MgMnO(PO4) [Cc]; r2SCAN+U and HSE06 (remark: signs depend on the cell's orientation); e31 -0.45 C m⁻²; e32 -0.06 C m⁻²; e33 -0.85 C m⁻²; e35 0.34 C m⁻²
platinum germanide (PtGe2) [Pnnm]; DFT-r2SCAN; F_vib(50 K) 27 meV atom⁻¹; F_vib(100 K) 23 meV atom⁻¹; F_vib(200 K) 2 meV atom⁻¹; F_vib(298 K) -30 meV atom⁻¹; F_vib(600 K) -172 meV atom⁻¹; F_vib(1000 K) -419 meV atom⁻¹
monazite-type CaSO4; DFT-r2SCAN; average self-force constant of Ca 97 N/m; average self-force constant of S 1255 N/m; average self-force constant of O 368 N/m
O'3-NaNiO2 [C2/m]; r2SCAN+U and HSE06; high-frequency dielectric constant 5.02; phonon contribution to the static permittivity 3.81; refractive index (RI) 2.24; optical anisotropy Δn 0.837; sub-bandgap reflectance 0.147; electronic polarizability 5.38 Å³ per formula unit
Sr4GeS5 [I4]; r2SCAN+rVV10 (remark: has imaginary modes); largest imaginary phonon frequency -44 cm-1; highest phonon frequency ω_max 319 cm-1; frequency of the highest longitudinal optical (LO) mode at the Γ point 319 cm-1
indium telluride (InTe) [P63/mmc]; r2SCAN+rVV10; In–In nearest-neighbor distance 2.78 Å; nearest-neighbour bond length d(In–Te) 2.85 Å
Ir2MnGa [Fm-3m]; DFT-PBEsol; electronic mean free path λ at room temperature weighted by contribution to the current 5.2 nm; absolute value of the transport spin polarization 0.0 %
Co3B7O13Cl [R3c]; r2SCAN+U and HSE06; peak electromechanical coupling k² of the shear thickness mode 1.1 %; maximum effective transverse piezoelectric coefficient e31,f 0.37 C m⁻²; largest energy harvesting figure of merit e31,f²/ε 1.9 GPa